AuCd3 (Pm-3m) was studied in r2SCAN, where its formation energy from the elements equals -0.11 eV/atom. Within r²SCAN, of the electrons alone, at long wavelengths, AgC3N4H2 (Pna2_1) is found to have a refractive index anisotropy (Δn) of 0.368 and an index of refraction of 1.843. 1T-SiTe2 (P-3m1) was studied in r²SCAN, for the best-conducting or the mean polarisation (remark: above a zero of ε1 at 1.17 eV that is too damped to count), where its lowest plasmon resonance energy (max-conductivity or avg. polarization) equals 17.67 eV. Within HSE06, MgNiGe2O6 (R3) is found to have a calculated smallest direct gap of 5.26 eV, a mass per unit volume of 5.59 g cm⁻³ and an energy relative to competing phases of 16 meV/atom. BiCd2O2(AsO4) (Cmc2_1) was studied in HSE06, on the structure from r²SCAN, of the electrons alone, at long wavelengths, where its Δn (HSE06) equals 0.117 and its HSE06 refractive index equals 1.975. InGeTe3 (P-31m) was studied in HSE06+D3, where its HSE06-BTE average κ_lat at 300 K with no isotope scattering equals 1.66 W m-1 K-1. rock-salt SnAs was studied in r²SCAN, harmonic, where its softest optical mode frequency at the Γ point (r2SCAN, negative for an unstable mode) equals 82 1/cm, its r2SCAN maximum zone-center phonon frequency without the nonanalytic correction equals 82 1/cm, its DFT (r2SCAN) frequency of the lowest-lying period-doubling lattice mode (imaginary taken as negative) equals 50 1/cm, its wavenumber of the largest imaginary mode at the r²SCAN level (written as negative, 0 if absent) equals 0 1/cm, its ω_max (r2SCAN) equals 159 1/cm and its mode-averaged phonon frequency ω_avg from the r2SCAN meta-GGA equals 109 1/cm. PtAg3 (Pmmm) was studied in r2SCAN, where its formation energy from the elements equals -0.02 eV/atom. Within HSE06, β-AgVO3 (Cm) is found to have a calculated band gap Eg of 2.73 eV. Within HSE06, Mg3WN4 (Pmn2_1) is found to have a calculated smallest direct gap of 4.98 eV. Within r2SCAN, Pt5Ge (C2/m) is found to have a compression modulus of 237 GPa. GaAl2As3 (Cc) was studied in r2SCAN, where its formation energy from the elements equals -0.56 eV/atom. Within r2SCAN, Er2GaTe (Cmcm) is found to have a formation energy from the elements of -1.15 eV/atom. ZnInPSe (R3m) was studied in r²SCAN+rVV10, where its mass per unit volume equals 4.99 g cm⁻³, its energy relative to competing phases equals 19 meV/atom and its atomisation energy per atom equals 3.21 eV/atom. Within r²SCAN+U, CrTiSbO6 (P-421m) is found to have a compression modulus of 219 GPa. La2Cu2Cd (Cmmm) was studied in r²SCAN with the coupling to phonons, where its r2SCAN electronic specific heat coefficient γ, including any spin-orbit correction equals 15.91 mJ/(mol K²). Within r2SCAN, vysotskite (PdS) is found to have a κph,a (300 K, r2SCAN BTE) of 24.29 W m-1 K-1, a lattice thermal conductivity along the b axis at 300 K (BTE, r2SCAN) of 24.29 W m-1 K-1, a c-axis lattice thermal conductivity at 300 K from the Boltzmann transport equation with r2SCAN of 18.49 W m-1 K-1, a phonon mean free path at 50% cumulative lattice thermal conductivity at 300 K (BTE, r2SCAN) of 149.5 nm, a Tr(κL)/3 of the isotopically pure material at 300 K (BTE, r2SCAN functional) of 24.67 W m-1 K-1 and a proportion of the scattering of heat-conducting phonons due to four-phonon processes at 300 K with the r²SCAN meta-GGA of 12.4 %. Within r2SCAN, body-centered cubic Ta is found to have a width of the spectral range with hyperbolic behavior of 0.00 eV, a C* value in CIELAB colour space of 15, a color coordinate L* of 67.8, an a* of 15, a b* color value (+ yellow, − blue) of -3 and a minimum plasma frequency over polarization directions of 8.85 eV. Within r2SCAN, the (31-1) surface of CrTi3Te6 (C2/m) is found to have a workfunction of 5.01 eV. Within r2SCAN, Ba3TaO6 (C2/m) (remark: the magnetic order is undecided) is found to have a total magnetic moment per atom of 0.10 Bohr magnetons per atom. Cu3TaTeSe2S (Cm) was studied in r²SCAN+rVV10, where its maximum directional lattice thermal conductivity at 300 K from the Boltzmann transport equation with r2SCAN equals 5.40 W m-1 K-1. Ti(CO3)2 (Pa-3) was studied in HSE06, where its formation energy from the elements equals -1.93 eV/atom. orthorhombic MgSiN2 was studied in r2SCAN, where its electronic part of the relative permittivity (εel) equals 4.07, its lowest optic-mode frequency ω_opt,min equals 223 1/cm, its max. Gamma-point phonon frequency (incl. LO/TO splitting) equals 1036 1/cm and its Pekar factor 1/ε∞ − 1/ε_0 equals 0.1251. Within r2SCAN, Ta2Si (I4/mcm) is found to have a mean linear thermal expansion coefficient at 300 K within the full quasi-harmonic approximation (r2SCAN) of 5.7 ×10⁻⁶ K⁻¹ and a percentage of the positive CTE contribution offset by negative-Grüneisen modes at 300 K (r2SCAN) of 0.00 %.